monoclinic HfO2, O vacancy adjacent to an O vacancy (V_{O}–V_{O}), in its lowest form at each charge
functional: HSE06
remark: the pair may not be bound; not checked against measurements
charge-state +2 relaxation volume, Fermi level pinned to the valence band edge: -0.4 Å^3
relaxation volume at charge +2, Fermi level at the bottom of the conduction band: -0.2 Å^3
∂E^f/∂ε_biax, (001) plane, tensile ε > 0, q = +2, EF = VBM: 33 meV/%
first derivative of the defect formation energy with respect to tensile strain, [100] uniaxial stress, q = +2, Fermi level pinned at the top of the valence band: 38 meV/%

amorphous In-Ga-Zn-O (In:Ga:Zn = 4:1:1), metal with a share of the trapped electrons at interstitial H (charge -1; with two electrons trapped on metals)
functional: HSE06 on r2SCAN geometries
remark: such values missed their lab check, which had only other elements; a learned potential made the glass; some sites may ionize in a larger cell; some sites aren't minima in HSE06; most sites include a lasting rearrangement of the glass; most sites are probably less stable than at charge +1
average magnitude of C_Q = e²qQ/h for ¹¹⁵In over the 4 sites with In–O coordination number 5: 282 MHz

Mg/Ti co-doped zinc-blende GaN (4.17% Mg and 4.17% Ti, as fractions of cation sites), stress-free, one quasi-random Ga44Mg2Ti2N48 cell
functional: LDA
remark: not checked against measurements
energy relative to the wurtzite phase: 21.8 meV per formula unit

amorphous In-Ga-Zn-O (In:Ga:Zn = 3:2:1), Zn atom (neighbours O at 1.94, 2.02, 2.02 and 2.03 Å; nearest metal In at 3.08 Å), defect-free, quenched sample 1
functional: HSE06 ΔSCF on r2SCAN geometries
remark: not checked against measurements; a learned potential made the glass
Zn 2p binding energy relative to the average for zinc in the defect-free film: 0.06 eV

amorphous InGaZnO4 with a surface OH density of 6.9 nm⁻², surface O atom (bonded to Zn and Ga, and to Ti of the adsorbate; 0.6 Å below the adsorbate-free surface's top heavy atom) beside the adsorbed product of the step O-H* + Ti(NMe2)4 → O-Ti(NMe2)3* + HNMe2, coverage 0.86 per nm²
functional: r2SCAN on r2SCAN+rVV10 geometries
remark: one small patch, and a learned potential made the glass; the surface is metastable, as it has a lower form; the product may have lower forms
ground-state q_Bader(O): -1.27 e
Bader atomic charge q(O) in the core-hole final state, hole charge counted: -0.79 e

RhAl in No. 221, freestanding [110]-oriented nanowire, 1.83 nm in diameter,, 84 atoms per repeat, as Al42Rh42, 300 K, current along the wire
functional: r2SCAN
remark: not checked against measurements; the k-mesh may miscount a channel
ballistic conductance Gb: 10.4 G₀
Sharvin conductance per unit cross section GSh/A: 0.306 ×10¹⁵ S/m²
conductance per unit cross section relative to bulk in the ballistic limit: 0.744
ratio of electrical conductivity to that of the bulk for a common constant relaxation time: 0.373

amorphous In-Ga-Zn oxide (In:Ga:Zn = 2:1:3), O atom (of those within 4 Å) whose 1s level changes most at an O vacancy holding one H (charge -1; with two electrons trapped on metals)
functional: HSE06 on r2SCAN geometries
remark: such values missed their lab check; a learned potential made the glass; some sites may ionize in a larger cell; some sites include a lasting rearrangement of the glass; most sites are probably less stable than at charge +1
average absolute ¹⁷O quadrupole coupling constant C_Q for 6 sites: 3.74 MHz
smallest magnitude of C_Q = e²qQ/h for ¹⁷O among 6 sites: 2.30 MHz
max abs(C_Q) of ¹⁷O over 6 sites: 5.26 MHz
¹⁷O C_Q magnitude std. dev. (1σ, 6 sites): 1.20 MHz

(101)-oriented α-cristobalite SiO2 with a single-silanol surface concentration of 4.9 × 10¹⁴ cm⁻², O atom (in C6H17HfN2O; bonded to H and Hf; accepting an H bond from O) of the adsorbed product of the step O-Hf(NEtMe)3* + H2O → O-Hf(NEtMe)2(OH)* + HNEtMe (earlier: Hf(NEtMe)4 binds at O-H and loses NEtMe as HNEtMe), coverage 0.61 per nm²
functional: r2SCAN ΔSCF on r2SCAN+rVV10 geometries
remark: not checked against measurements; the product may have lower forms
O 1s CLS relative to O coordinated to 2 H in an isolated H2O molecule: -2.78 eV
ΔBE_initial(O 1s) vs. O bonded to 2 H in H2O(g): -0.12 eV
final-state term of ΔBE(O 1s) vs. gas-phase H2O (reference O bonded to 2 H): -2.66 eV

Rh grown pseudomorphically on Ir(100)
functional: r2SCAN+rVV10
remark: this method missed its lab check on wetting
ΔE per atom for adding monolayer 1 from unstrained bulk metal (< 0 for wetting): -0.31 eV
film growth energy per atom for monolayer 2, referenced to the relaxed bulk metal: 0.06 eV
film growth energy per atom for monolayer 3, referenced to the relaxed bulk metal: 0.00 eV
γ(1 ML/substrate) − γ(bare substrate), with μ_metal = E_bulk: -0.68 J m-2
per-atom atomization energy of the first adsorbed monolayer, to free atoms and the bare substrate: 6.10 eV
E_buried − E_overlayer per film atom, for the first monolayer under the top substrate layer: 0.32 eV

amorphous Si3N4 with surface densities of 4.3 NH2 and 4.3 NH per nm², reaction N-H* + HfCp(NMe2)3 → N-Hf(C5H5)(NMe2)2* + HNMe2 (HfCp(NMe2)3 = (cyclopentadienyl)tris(dimethylamido)hafnium) at a full inhibitor layer of hexafluoroacetylacetone (enol) (bound by Hhfac + NH2* → C5HO2F6* + NH3; 1.7 per nm²), 1.16 nm² cell
functional: HSE06-D3(BJ)//r2SCAN+rVV10
remark: not checked against measurements; a spectator ligand has slipped on or left its metal; its edge-sharing tetrahedra may be unusually reactive; one patch of a glass that a learned potential made; the slab has a lower form
ΔE_rxn (separated reactants → adsorbed products): 1.47 eV

anatase TiO2 in I41/amd, interstitial Mn
functional: r2SCAN with HSE06 band edges
remark: a lower state may be missing; less sure for a partly filled d or f shell; an unsure finite-size correction; the carriers may be the host's own; a charge may not be stable; the host's gap is unsure
(6+/5+) thermodynamic transition level above the valence band edge: 0.42 eV
(6+/5+) thermodynamic transition level below the conduction band edge: 3.21 eV

(CH3)3CNH adsorbed on the Mo/N-terminated (001) surface of β-Mo2N
functional: rev-vdW-DF2
nearest-neighbour H_ads–Mo_surf distance: 2.16 angstrom
nearest-neighbour N_ads–Mo_surf distance: 2.22 angstrom
longest C-C bond length in the adsorbate: 1.54 angstrom
length of the C–N bond in the adsorbed state: 1.50 angstrom

clean Pt(111) surface, one impact of a neutral 6.8 eV Xe atom, incident at 30° from the normal, on a line that passes 1.53 Å from Pt at the top and 1.72 Å from Pt at the top, slab at 0 K, depths below the host's highest atom, negative above it
functional: r2SCAN molecular dynamics
remark: one trajectory, not a mean
E_kin of the slab at 122.6 fs: 1.97 eV
E_kin of the slab at 158.6 fs: 1.65 eV
E_kin of the slab at 218.6 fs: 1.26 eV
E_kin of the slab at 248.6 fs: 1.19 eV
E_kin of the slab at 278.6 fs: 1.30 eV
E_kin of the slab at 338.6 fs: 1.97 eV

HCl(ads) on TiSi2(111) (C54 phase, Si termination) with a precoverage of 8.8 Si/nm², 1.36 nm² cell
functional: r2SCAN+rVV10//rev-vdW-DF2
remark: the same calculation in rev-vdW-DF2 missed its lab check on clean surfaces
surface binding energy of the adsorbate, Eb (negative if bound): -0.24 eV
shift in adsorption energy vs. the clean surface (positive if weaker): -0.02 eV

clean TiN(100) vs. a-SiO2 with 4.1 OH/nm², initial uptake of bis(tert-butylimido)bis(dimethylamido)molybdenum after the inhibitor bis(dimethylamino)dimethylsilane (100 Pa; a full layer wherever it stays), precursor at 10 Pa
functional: transition-state theory on rev-vdW-DF2//r2SCAN+rVV10 (no better than guessing on published processes)
remark: this method missed its lab check on sticking probabilities; first steps on ideal surfaces, not a film's selectivity; one patch of a glass that a learned potential made; the slab has a lower form; this approach missed its lab check on selectivity; uptake on SiO2 is rough; uptake on TiN(100) may be too low
decimal log of the ratio of uptake rates on TiN(100) and on SiO2 at 150 °C: 16.8
decimal log of the ratio of uptake rates on TiN(100) and on SiO2 at 250 °C: 15.9

clean Ru(0001) vs. amorphous SiO2 with 4.1 OH/nm², initial uptake of dicarbonyl(cyclopentadienyl)(ethyl)ruthenium after the inhibitor (dimethylamino)trimethylsilane (100 Pa; a layer with a one-molecule gap in each cell wherever it stays), precursor at 10 Pa
functional: transition-state theory on r2SCAN+rVV10 (no better than guessing on published processes)
remark: this method missed its lab check on sticking probabilities; first steps on ideal surfaces, not a film's selectivity; one patch of a glass that a learned potential made; the slab has a lower form; this approach missed its lab check on selectivity; uptake on Ru(0001) may be too high; uptake on SiO2 may be too high
log10 of the uptake selectivity for Ru(0001) over SiO2 (ratio of rates) at 150 °C: 19.6
log10 of the uptake selectivity for Ru(0001) over SiO2 (ratio of rates) at 250 °C: 16.3

amorphous-phase Ga2O3, O atom (neighbours Ga at 1.85 Å (which has 4 O), Ga at 1.85 Å (4 O), Ga at 2.25 Å (5 O)), defect-free, quenched sample 1, 1 eV broadening, energy scale calibrated to ZnO's measured peak
functional: LAK with a full core hole on r2SCAN geometries
remark: such values missed their lab check; a learned potential made the glass
O K-edge onset energy (σ = 0.25 Mb): 532.36 eV
absorption-weighted mean photon energy ⟨E⟩ at the O K edge from 528 to 548 eV: 538.38 eV
E_peak (O K-edge XAS, peak 1 of 3): 533.6 eV
hν at the 2nd of 3 O K-edge absorption maxima: 535.9 eV
O K-edge XAS peak energy E_peak (3rd of 3): 544.1 eV

Hf0.5Zr0.5O2(001) thin-film capacitor (polar Pca2_1 phase) with NbN(001) electrodes at zero bias (short circuit), 8 cation planes thick, ordered alloy, rock-salt NbN strained to fit the film, abrupt single-domain model, polarization counted from cubic fluorite
functional: PBEsol on r2SCAN+rVV10 geometries
remark: the same calculation in HSE06 missed its lab check; the electrode is strained by up to 6.6%; the film became distorted at an interface
electron barrier Φe at the interface with negative bound polarization charge: 1.83 eV
EC − EF at the interface that the polarisation points towards: 1.10 eV
depth of the valence-band maximum below the electrode Fermi level (P away from the interface): 2.20 eV
p-type SBH (polarization into the interface): 2.93 eV

an isolated pair of neutral P and Ir atoms, lowest electronic state found
functional: scalar-relativistic r2SCAN
HOMO eigenvalue at an interatomic distance of 0.6 Å: -5.22 eV
HOMO eigenvalue at an interatomic distance of 0.7 Å: -5.24 eV
HOMO eigenvalue at an interatomic distance of 0.8 Å: -5.63 eV
HOMO eigenvalue at an interatomic distance of 0.9 Å: -5.10 eV
HOMO eigenvalue at an interatomic distance of 1 Å: -4.58 eV
HOMO eigenvalue at an interatomic distance of 1.1 Å: -4.36 eV

(11-20) face of alpha-AlF3, reaction Al* + NH3(g) → Al(NH3)* at a top Al atom (originally bonded to 5 F), 1.39 nm² cell
functional: rev-vdW-DF2//r2SCAN+rVV10
remark: not checked against measurements
energy change on ligand uptake: -2.04 eV

dissociation of adsorbed SiH2CH2CHCH2 into adsorbed CH2CHCH2 and SiH2 on the Si-terminated CoSi2(111) surface
functional: RPBE//rev-vdW-DF2
forward activation barrier from the adsorbed reactant: 0.22 eV

monoclinic ZrO2, N on the O site (N_{O}), in its lowest form at each charge
functional: DD-r2SCAN
remark: the supercell may bias an open shell's anisotropy; not checked against measurements
P_min (q = +2, EF at VBM), lowest principal value of the elastic dipole tensor Pij (P > 0 for expansion): 0.1 eV
intermediate principal value of the elastic dipole tensor (positive = expansive) for charge state +2, Fermi level at the VBM: 4.3 eV
highest elastic dipole principal value for the defect with charge +2, Fermi level at the top of the valence band (expansion positive): 9.6 eV

AlSb, Ti in an interstitial position (Ti_{i})
functional: r2SCAN+rVV10 with HSE06 band edges
remark: a lower state may be missing
lowest stable net charge: 0.00 e

[Sn(H2O)5]²⁺ + C3H3N2⁻ = [Sn(C3H4N2)(OH)(H2O)2]⁺ + 2 H2O (aqueous), ligand, in any protonation state: pyrazole
functional: r2SCAN-D4/SMD//B3LYP-D4 with 12 explicit outer waters
remark: the same calculation in ωB97M-V/SMD missed its lab check; the method's mean absolute error on like measurements is 1.9 log units
decadic logarithm of the complexation constant at 25 °C: 11.0

two-atom system of uncharged H and Mo in free space, lowest electronic state found, head-on collision, by centre-of-mass energy
functional: scalar-relativistic CCSD(T)
remark: not checked against measurements
distance of closest approach at 1 eV: 1.197 angstrom
distance of closest approach at 3 eV: 1.111 angstrom
distance of closest approach at 10 eV: 0.941 angstrom
distance of closest approach at 30 eV: 0.738 angstrom
distance of closest approach at 100 eV: 0.519 angstrom
distance of closest approach at 300 eV: 0.3382 angstrom

Al0.67Sc0.33N (wurtzite), Y content 4.17% of cation sites, stress-free, one quasi-random Al30Sc16Y2N48 cell, lowest unconstrained path found for polarization reversal in 48 formula units
functional: HSE06 on r2SCAN+rVV10 geometries
remark: not checked against measurements
polarization switching barrier: 58.8 meV per formula unit

AlN(0001) surface with 3/4 of the topmost Al atoms terminated by NH2 and the remaining 1/4 by NH3, Al atom (bonded to 2 C and Cl, and to N of the surface) of intact adsorbed AlMe2Cl, coverage 1.00 per nm²
functional: PBEsol ΔSCF on r2SCAN+rVV10 geometries
remark: its lab check passed, but had no case like this; the slab has an unscreened polarization field; the slab's own field lowers the top's lines by roughly 0.55 eV against the substrate's
ΔBE(Al 2p3/2) vs. the substrate peak: -0.30 eV

Au(100) slab, initially bare, with Br surface coverage of 17.8 atoms per square nanometre, reaction HBr(g) → Br(surface) + 1/2 H2(g), 1.34 nm² cell
functional: r2SCAN+rVV10
remark: this method missed its lab check; a rebuilt layer, which a real surface needn't reach
mean ΔE_rxn from zero up to this coverage: -0.21 eV

an extra Ba atom in organosilicate glass (SiCOH) with CH2 as a quarter of its bridges, charge +2, mean over cells
functional: r2SCAN
remark: the glass is a bond-switching model
Bader net charge qB of Ba at the initial site of the migration path: 1.70 e
total magnetic moment in the initial state of migration: 0 μ_B
dNN(Ba) in the initial state of migration: 2.66 angstrom
E_strain(IS) of the amorphous host, migration: 1.16 eV

otherwise H-terminated Si(110), reaction Ge2H5* → GeH* + GeH4(g) (elimination from an adsorbed fragment; the group's GeH3 leaves with one of its own H atoms) at two bonded surface atoms (Ge-Ge2H5 and Ge-H), 1.25 nm² cell
functional: ωB97M-V//r2SCAN+rVV10
remark: not checked against measurements; the products lie above the transition state; the saddle covers only part of the step
reaction barrier: 1.56 eV
energetic span of the reaction path, desorption included (largest rise from any state to a later one): 1.64 eV

silicon–oxygen bond rupture by F⁻ in water for the Si(OH)3–OHf(OH)3 cluster representing hafnium silicate, 3 further explicit waters, etchant at 1 mol/L, associative path
functional: r2SCAN-D4/SMD//B3LYP-D4
remark: this method missed its lab check; includes the metal's uptake of water; the metal may hold too few waters; forms with a further bridge, which can be much lower, were left out
Gibbs free energy of association of the separated reactants into the reactant complex at 25 °C: -53.4 kJ mol⁻¹
first transition-state free energy referenced to the reactants at infinite separation (silicon–fluorine bond formation, 25 °C): 13.6 kJ mol⁻¹
Gibbs free energy of the intermediate (adduct) relative to the separated reactants at 25 °C: -19.6 kJ mol⁻¹
ΔG(isolated reactants → transition state 2) for cleavage of the Si–O bond at 25 °C: -4.8 kJ mol⁻¹
ΔG(separated reactants → product complex) at 25 °C: -31.4 kJ mol⁻¹

gaseous MoCp(CO)2⁻, singlet, anion of: dicarbonyl(cyclopentadienyl)molybdenum
functional: ωB97X-D3(BJ)
zero-point vibrational energy (ZPVE): 2.777 eV